According to rev-vdW-DF2, the reaction AlH3(N(CH3)3)* → AlH3* + N(CH3)3* on Al-terminated γ-TiAl(110) precovered with 3.7 N(CH3)2 per nm² (1.37 nm² cell) (remark: this method missed its lab check on clean surfaces' barriers; the layer rearranges into a higher form than its reference, and a lower one may exist; an adsorbed state may be short-lived; the barrier may be far too high, as the path may not begin at the reactant's lowest pose; the barrier may be far too high, as the top wasn't joined to the reactant; no saddle, as the path falls straight to the products) has an energy of the proposed path's top above the adsorbed reactant of 0.56 eV.

At the r²SCAN+rVV10//rev-vdW-DF2 level, the O3* → O2* + O* step on the (10-15) facet of Ru precovered with 1.2 DMPD per nm² (1.69 nm² cell, dmpd: 2,4-dimethylpentadienyl) (remark: the same calculation in rev-vdW-DF2 missed its lab check on clean surfaces' barriers; an adsorbed state may be short-lived; it may split as it lands; no saddle was found on the path) shows an energy of the proposed path's top above the adsorbed reactant of 0.00 eV and an energy of the proposed path's top above the separately adsorbed products of 3.54 eV.

According to optB88-vdW//rev-vdW-DF2, the Al(CH3)I* → Al(CH3)* + I* step on Al-terminated D0₂₃-ZrAl3(110) (remark: the same calculation in rev-vdW-DF2 missed its lab check; no saddle was found on the path; the top lies below the separated reactants or products) has an energy of the proposed path's top above the adsorbed reactant of -0.05 eV.

At the optB88-vdW//rev-vdW-DF2 level, the decomposition of adsorbed MoCl4 to adsorbed MoCl3 and adsorbed Cl on silicon-terminated Mo3Si(110) with 8.9 preadsorbed silicon atoms per square nanometer (1.35 nm² cell) (remark: the same calculation in rev-vdW-DF2 missed its lab check on clean surfaces' barriers; no saddle was found on the path; the top lies below the separated reactants or products) shows an energy of the proposed path's top above the adsorbed reactant of -0.03 eV, an energy of the proposed path's top relative to the gas-phase reactant of -2.15 eV and an energy of the proposed path's top less that on the clean surface, both relative to the gas of 0.88 eV.